Task: estimate the r²SCAN result for Ni4GeSi (P-6).
Answer: density 8.17 g/cm³, energy above competing phases 3 meV/atom, cohesive energy 4.93 eV/atom and states at Fermi level 0.26 per eV per atom

Q: What does r²SCAN give for the titanium nickel phosphide Ti4Ni2P5 (R-3m)?
A: The density is 4.81 g/cm³, the energy above competing phases is 6 meV/atom, the cohesive energy is 5.20 eV/atom and the states at Fermi level is 0.30 per eV per atom.